Task: estimate the DFT (LDA) result for titanium trialuminide (TiAl3) (space group P63/mmc).
Answer: atomic volume 15.1 Å³/atom

Task: estimate the GW (G0W0@HSE06) result for titanium orthosilicate (TiSiO4) (space group Cmmm).
Answer: calculated VBM–CBM gap 3.27 eV

Q: What does EAM (force field) give for CuTi3 (space group Pm-3n) (keeping the Ti3Au lattice) (remark: without LO-TO splitting)?
A: The top zone-centre optical mode is 362 cm-1.

Task: estimate the DFT (LDA) result for RuAl2 (space group Fddd).
Answer: atomic volume 13.4 Å³/atom

Task: estimate the DFT (LDA) result for SnZrHfS6 (space group Cm) (remark: doubtful: it includes the strain energy of another functional's geometry).
Answer: mixing enthalpy with respect to C2/m Zr2SnS6 and C2/m Hf2SnS6 0.116 meV/atom

Task: estimate the HSE06+BSE result for Mg4Se3O5 (space group R3).
Answer: exciton binding energy (lowest direct state) 0.639 eV and lowest optically allowed excitonic transition energy 2.339 eV

Q: What does MS-PBEl give for Hf3SnO8 (space group Immm)?
A: The atomic volume is 12.5 Å³/atom.

Task: estimate the DFT-PBEsol result for Mg2Cd2Hg2TeS5 (space group C2) (+3% uniaxial strain along [010], other dimensions held) (remark: without LO-TO splitting).
Answer: top zone-centre optical mode 323 cm-1

Q: What does DFT-PBEsol give for ordered Hf0.5Ti0.5Al (space group P4/mmm)?
A: The bulk modulus is 118 GPa.

Task: estimate the MACE-MPA-0 (machine-learned potential) result for AgPdBa2C (space group P4/mmm).
Answer: G_Hill 17.58 GPa, Hill Young's modulus E_H 46.12 GPa, c11 70.12 GPa, c12 10.05 GPa, c13 21.53 GPa and c33 148.0 GPa

Task: estimate the AM05 result for AlAuPdZr (space group Imm2) (remark: doubtful: it includes the strain energy of another functional's geometry).
Answer: mixing enthalpy with respect to Fm-3m ZrAu2Al and Fm-3m ZrPd2Al -4.051 meV/atom

Q: What does DFT-HSE06 give for ScRh3B2 (space group P6/mmm)?
A: The atomic volume is 12.4 Å³/atom.

Q: What does HISS give for ordered Cd0.5Zn0.5S (space group R3m)?
A: The calculated VBM–CBM gap is 2.92 eV.

Task: estimate the DFT-r2SCAN result for Sr2Nb2Se7 (space group Cmc21).
Answer: m_h* (harmonic average over directions) 1.317 m_e

Q: What does PET-OMat-S (machine-learned potential) give for AlB3N3P (space group Cm)?
A: The atomic volume is 10.0 Å³/atom.

Q: What does PET-OMat-S (machine-learned potential) give for Pb4SSe2Te (space group R3m) (+3% biaxial strain in the (11-20) plane, other dimensions held) (remark: without LO-TO splitting)?
A: The top zone-centre optical mode is 190 cm-1.

Q: What does DFT-PBEsol give for Pd4Zn2AgSn (space group P4/mmm)?
A: The atomic volume is 15.2 Å³/atom.

Q: What does revM11 give for MgK2C2O6 (space group R-3m)?
A: The calculated direct band gap is 12.00 eV.

Task: estimate the PET-OMAD-S (machine-learned potential) result for Cd3Be2STe4 (space group R3m) (remark: without LO-TO splitting).
Answer: top zone-centre optical mode 496 cm-1

Task: estimate the DFT-r2SCAN result for Cu2GeS2Te (space group Imm2) (uniaxially strained by +2% along [010]).
Answer: lattice constant a 3.938 Å, cell length b 11.70 Å, lattice constant c 5.487 Å, ρ_calc 5.145 g cm⁻³, mean nearest-neighbour distance 2.333 Å and min. Te–1NN distance 2.622 Å

Task: estimate the DFT-r2SCAN result for Ga5PdSc3 (space group P-62m).
Answer: formation energy per atom -0.81 eV atom⁻¹

Q: What does DFT-r2SCAN give for Mn2Fe2PdCo (space group P2/m)?
A: The mean distance between the cobalt site and the 12 closest atoms is 2.653 Å.

Q: What does HSE12s give for ZrMg2S3O (space group Cm)?
A: The calculated VBM–CBM gap is 3.11 eV.

Q: What does SevenNet-l3i5 (machine-learned potential) give for Au3V (space group Pm-3m) (remark: without LO-TO splitting)?
A: The top zone-centre optical mode is 121 cm-1.

Q: What does DFT (LDA) give for ordered Hf0.5Zr0.5Co2 (space group F-43m) (remark: without LO-TO splitting)?
A: The top zone-centre optical mode is 339 cm-1.

Q: What does DFT-PBEsol give for W2AlInO8 (space group Cm)?
A: The atomic volume is 10.9 Å³/atom.

Task: estimate the DFT-PBEsol result for ordered Si0.5Ge0.5 (space group P3m1) (at p = 1.5 GPa).
Answer: atomic volume 20.9 Å³/atom

Q: What does DFT-PBEsol give for Ga2CuCaGe (space group I4mm) (remark: without LO-TO splitting)?
A: The top zone-centre optical mode is 248 cm-1.

Task: estimate the DFT (LDA) result for Al6Ge5 (space group R-3c).
Answer: calculated VBM–CBM gap 0.37 eV

Task: estimate the PET-OMat-S (machine-learned potential) result for ZnCuCa4 (space group P4/mmm).
Answer: formation energy per atom -0.11 eV atom⁻¹

Q: What does r2SCAN+SOC give for FeNi2S4 (space group C2/m) (remark: doubtful)?
A: The total magnetic moment per atom is 0.27 μB/atom.

Task: estimate the TASK result for InAuScLi (space group F-43m).
Answer: m_h* (harmonic average over directions) 0.338 m_e